Simulation summary

Within HSE06 ΔSCF on r2SCAN+rVV10 geometries, a surface Si atom (bonded to H and 2 Si, and to Sn of the adsorbate; 1.6 Å below the adsorbate-free surface's top heavy atom) beside reacted SnCl4 (split into Cl3Sn (on Si) and Cl (on Si)) on Si(100)-(2×1) slab with one OH at the same end of every dimer in a row and one H at the opposite end (areal coverage of 0.85 per square nanometer) (remark: its lab check passed, but had no case like this; the surface is metastable, as it has a lower form; other products may be lower) is found to have a core-level Si 2p3/2 binding energy (from the vacuum level of the adsorbate-free surface, calibrated to one measured line) of 104.31 eV and a core-level Si 2p3/2 binding-energy shift (relative to the substrate's own line) of 0.63 eV.
A Si atom (in Cl5H5HfN3Si2; bonded to 3 Cl and Si) of the adsorbed product of the step Hf-N-H* + Si2Cl6 → Hf-N-Si(SiCl3)Cl2* + HCl (earlier: HfCl4 binds at N-H and loses Cl as HCl, then NH3 replaces the grafted group's Cl with NH2, releasing HCl (three times); SiCl3 = trichlorosilyl) on β-Si₃N₄(0001) surface with 6.0 NH₂ and 6.0 NH groups per nm² (areal coverage of 0.67 per square nanometer) was studied in r2SCAN ΔSCF on r2SCAN+rVV10 geometries (remark: its lab check passed, but had no case like this; the product may have lower forms), where its core-level Si 2p3/2 binding energy (from the vacuum level of the adsorbate-free surface, calibrated to one measured line) equals 105.93 eV, its core-level Si 2p3/2 binding-energy shift (relative to the substrate's own line) equals 1.26 eV, its initial-state part of the Si 2p3/2 shift (relative to the substrate's own line) equals 1.31 eV and its final-state (screening) part of the Si 2p3/2 shift (relative to the substrate's own line) equals -0.05 eV.